r²SCAN with semicore states run on melt-quenched amorphous InGaZnO₄ (quench rate 270 K/ps), In atom (bonded to 6 O at 2.05 to 2.50 Å), defect-free, quenched sample 7 (remark: such values missed their lab check, which had only other elements; a learned potential made the glass) finished: C_Q (e²qQ/h) of ¹¹⁵In = 389 MHz
harmonic transition-state theory on optB88-vdW//rev-vdW-DF2 run on scission of surface-bound CH₂OH into surface-bound CH₂ and OH on Ru(101̄5) (remark: the same calculation in rev-vdW-DF2 missed its lab check on barriers) finished: log10 of the rate constant of the forward reaction in s⁻¹ at 200 °C = 8.8, log10 of the rate constant of the forward reaction in s⁻¹ at 300 °C = 9.6, log10 of the rate constant of the forward reaction in s⁻¹ at 400 °C = 10.2, log10 of the reverse reaction rate per site in s⁻¹ at unit coverages and 300 °C = 0.1
HSE06-D3(BJ)//r²SCAN+rVV10 run on a-MoO₃ surface (4.1 OH nm⁻²) representing the native oxide of molybdenum, reaction O-H* + MoO2Cl2 → O-MoO2Cl* + HCl at a full inhibitor layer of aniline (bound by aniline + OH* → C6H6N* + H2O; 2.7 per nm²), less one molecule per cell,, 1.46 nm² cell (remark: not checked against measurements; one patch of a glass that a learned potential made) finished: reaction energy from the separated reactants to the separated products = -0.20 eV
harmonic transition-state theory on optB88-vdW//rev-vdW-DF2 run on the reaction SiH2CH3* → CH3* + SiH2* on Si-terminated CoSi2(111) (remark: the same calculation in rev-vdW-DF2 missed its lab check on barriers) finished: log10 of the rate constant of the forward reaction in s⁻¹ at 200 °C = 3.9, log10 of the rate constant of the forward reaction in s⁻¹ at 300 °C = 5.3, log10 of the rate constant of the forward reaction in s⁻¹ at 400 °C = 6.3, log10 of the reverse reaction rate per site in s⁻¹ at unit coverages and 300 °C = 5.5
ωB97M-V//ωB97X-D3(BJ) run on the gas-phase dissociation RhBr(CO)3⁻ → Rh(CO)3 + Br⁻ (remark: not checked against measurements) finished: energy of dissociation at 0 K = 1.46 eV
DFT-r2SCAN run on amorphous In-Ga-Zn-O (In:Ga:Zn = 2:3:1), In atom (with a share of the trapped electrons; neighbours O at 2.11, 2.16 and 2.21 Å; nearest metal Ga at 2.68 Å; 3.5 Å from the defect) at interstitial H (charge -1; as a hydroxyl; nearest metals Ga at 2.4 Å, In at 2.6 Å, Ga at 2.6 Å, In at 3.0 Å and Zn at 3.1 Å) (remark: a learned potential made the glass; metals trap two of the electrons, and in HSE06 such forms are almost never as stable as charge +1) finished: additional s electron count in the atom's sphere compared with its defect-free value = 0.20
rev-vdW-DF2 run on reaction Ir(C2H4)2Cp(g) + 18 HCOOH(g) → Ir(s) + 27 CO(g) + 31/2 H2(g) + 9 H2O(g) (remark: this method missed its lab check, putting depositions too far uphill) finished: electronic energy of reaction = 28.09 eV, ΔG at 200 °C with each gas at 1 bar = 1.60 eV, ΔG at 300 °C with each gas at 1 bar = -2.96 eV, ΔG at 400 °C with each gas at 1 bar = -7.53 eV
RPBE//r²SCAN+rVV10 run on (110) surface of silicon with every outermost atom terminated by a single fluorine atom, etch step (*Si)SiF3 + *Si-F → *Si-*Si + SiF4(g) (SiF4 leaving, with a neighbour's F; once the site has reacted with 2 F2), 1.25 nm² cell (remark: r2SCAN+rVV10 missed its lab check on barriers; a higher saddle may lie on the way; may include the relief of strain in an etched pit; the saddle covers only a later part of the step; the saddle covers only part of the step) finished: E_a,rev (from adsorbed products) = 2.99 eV
rev-vdW-DF2 run on hydroxylated α-Al2O3(0001), with 15.3 bridging OH per nm², band of the O-H stretch of hydrogen-bonded OH bonded to two Al (one mode per cell) at the reacting site before the step O-MoF5* + H2O → O-MoF4(OH)* + HF (earlier: MoF6 binds at O-H and loses F as HF), 1.4 nm² cell (remark: not checked against measurements) finished: I_IR per cell (E ⊥ surface) = 49 km/mol
PBEsol on r²SCAN geometries run on Al3Sc [Pm-3m], In on Sc's site (remark: not checked against measurements) finished: solution energy of In relative to bulk In and bulk Sc = 3.46 eV
harmonic transition-state theory on optB88-vdW//rev-vdW-DF2 run on CCCHCHO(ads) → CCCHCO(ads) + H(ads) on the Cu(111) surface (remark: the same calculation in rev-vdW-DF2 missed its lab check on barriers) finished: log10 of the rate constant of the forward reaction in s⁻¹ at 200 °C = 2.7, log10 of the rate constant of the forward reaction in s⁻¹ at 300 °C = 4.7, log10 of the rate constant of the forward reaction in s⁻¹ at 400 °C = 6.0, log10 of the reverse reaction rate per site in s⁻¹ at unit coverages and 300 °C = 11.8
PBE0-D3(BJ)/SMD//B3LYP-D4 with 12 explicit outer waters run on the aqueous half-reaction [SbF3(OH)3]⁻ + 2 H⁺ + 2 e⁻ ⇌ [SbF3(OH)]⁻ + 2 H2O (remark: the method's mean absolute error on like measurements is 0.19 V) finished: standard reduction potential vs. SHE = 0.52 V
transition-state theory on RPBE//r²SCAN+rVV10 run on bare monoclinic ZrO2(-111), etch step SF6(g) → F (on 1 Zr) + F (on 2 Zr) + SF4 (on 1 Zr), where the SF4 is held only through its F, with no bond from its S to the surface (SF6 breaking its S-F bond), 1.33 nm² cell (remark: not checked against measurements; its electronic state is in doubt; the path was followed in a higher electronic state) finished: log10 of the rate of passing over the activation barrier in s⁻¹ per available site, gas reactant at 1 Torr, 25 °C = -19.2, log10 of the rate of passing over the activation barrier in s⁻¹ per available site, gas reactant at 1 Torr, 250 °C = -9.1, log10 of the rate of passing over the activation barrier in s⁻¹ per available site, gas reactant at 1 Torr, 600 °C = -3.4
r²SCAN+rVV10 run on supported Rh_5 cluster on 1L SnS₂ (1T polytype), lowest flat-lying form (remark: the flat form isn't level) finished: shortest Rh-Rh internuclear distance in the cluster = 2.55 Å, min. distance to a surface sulfur atom = 2.18 Å, cluster net charge from Bader analysis = 0.83 e, Hirshfeld-partitioned net spin moment on the supported cluster = 0.9 Bohr magnetons, E_adh (vs. isolated cluster at its as-adsorbed geometry, positive if bound) = 10.69 eV
HSE06 on r²SCAN geometries run on amorphous indium-gallium oxide (2:1 In:Ga), O atom (bonded to 3 In and 1 Ga; 3.30 Å from the defect) at interstitial H (charge -1; as a hydroxyl; nearest metals Ga at 2.4 Å, In at 2.4 Å, Ga at 2.4 Å, In at 2.7 Å and Ga at 2.7 Å) (remark: such values missed their lab check; a learned potential made the glass; the structure isn't a minimum in HSE06; metals trap two of the electrons, and in HSE06 such forms are almost never as stable as charge +1) finished: electric quadrupole coupling constant C_Q of the O-17 nucleus = 3.41 MHz
ωB97M-V/SMD//B3LYP-D4 run on H₂O₂-induced oxidation in water of the Ge–Si linkage in a GeH(SiH₃)(OH)–SiH₃ cluster representing SiGe, 3 further explicit waters, etchant at 1 mol/L, multistep oxidation (remark: this method missed its lab check; ωB97M-V's barriers for Ge and SiGe are far above those from measured etch rates) finished: ΔG‡(25 °C, largest rise from reactants or any earlier minimum) = 87.0 kJ mol⁻¹, log10 of the Eyring rate constant per bond (s⁻¹) at 25 °C and 1 M etchant = -2.5, log10 k_Eyring (second order, per bond, k in L mol⁻¹ s⁻¹, dilute limit, 25 °C) = -2.5
DFT-r2SCAN run on zinc-blende AlAs [F-43m], interstitial H finished: d_min(H–As), q = +1 = 1.56 Å, d_min(H–Al), q = -1 = 1.84 Å
PBEsol (partly with r²SCAN force constants) + T-matrix and Boltzmann transport run on 4H-silicon carbide, substitutional aluminum on the carbon site (AlC), 4H polytype, hexagonal (h) C site, charge +1, 2 unpaired electrons, no free-carrier scattering, 1e20 defects/cm³, averaged over directions (remark: the same calculation in r2SCAN missed its lab check on dopants that give free carriers; the defect's scattering is probably a little low; leaves out scattering by the defect's spin or reorientation; from a small supercell, whose images affect the defect strongly; sensitive to a small gap between the defect's levels) finished: phonon thermal conductivity at room temperature with defect-induced force-constant changes but no mass difference = 147 W/(m K)
RPBE//PBE0-D3(BJ) run on gas-phase reaction SiH3OCH(CH2N(CH3)2)(CH3) → Hdmap + SiH2, Hdmap: 1-dimethylamino-2-propanol (remark: the same calculation in ωB97M-V missed its lab check on main-group barriers; the saddle lies below the separated products) finished: enthalpy barrier at 298 K for one step = 237.5 kJ mol⁻¹
detailed balance with unit sticking on r²SCAN+rVV10//rev-vdW-DF2 run on adsorbed AlH₂F on Al/Ni-terminated NiAl(110) (remark: the same calculation in rev-vdW-DF2 missed its lab check on binding energies) finished: log10 k_des (s⁻¹) at 200 °C = -7.8, log10 k_des (s⁻¹) at 300 °C = -3.5, log10 k_des (s⁻¹) at 400 °C = -0.5
DFT-r2SCAN run on one N atom replacing one O atom in amorphous In-Ga-Zn oxide (In:Ga:Zn atomic ratio 5:1:6), mean over sites (remark: a learned potential made the glass; not checked against measurements, and a related check on crystals missed) finished: energy of reaction of ½N₂ with the oxygen vacancy of charge 0 to give a filled site of charge -1 (Fermi level at the bottom of the conduction band, negative if energetically favourable) = 1.27 eV, energy of reaction of ½N₂ with the oxygen vacancy of charge +2 to give a filled site of charge -1 (Fermi level at the bottom of the conduction band, negative if energetically favourable) = 1.83 eV
DFT-r2SCAN run on Al on Zr's site in a stack of orthorhombic Hf0.5Zr0.5O2 between TiN(111) electrodes, 2.8 Å from the electrode's outer plane at interface 1, at a site bonded to 6 O, 6.3×10¹³ per cm² (remark: one site in one model; far spins add noise; not checked against measurements) finished: ΔH_f at the electrode Fermi level vs. fcc Al and hcp Zr = 1.01 eV
rev-vdW-DF2//r²SCAN+rVV10 run on InCl₃ adsorbed at the bare (010) face of β-Ga₂O₃, coverage 0.73 per nm², intact (remark: not checked against measurements; partly dissociated, with a bond stretched by over 18%; counts from the monomer, though the vapour can be largely dimers; the surface is metastable, as it has a lower form; a bond of the surface opens) finished: adsorption energy (negative if bound) = -3.27 eV
DFT-HSE06 run on O vacancy with added H near the amorphous Al₂O₃/amorphous InGaZn₄O₇ interface, 1.9 Å into the amorphous Al2O3 from interface 1 (remark: one site in one model; a lower structure may be missing; the passivant doesn't stay bonded at the defect; not checked against measurements) finished: energy released on binding a free H atom, with the Fermi level at the valence-band maximum of amorphous InGaZn₄O₇ = 4.90 eV, E_b(H) at E_F = midgap of a-InGaZn₄O₇ (vs. free H atom, E_b > 0 means bound) = 3.67 eV, binding energy with respect to atomic H (positive = exothermic binding) at E_F = E_C of amorphous InGaZn₄O₇ = 2.43 eV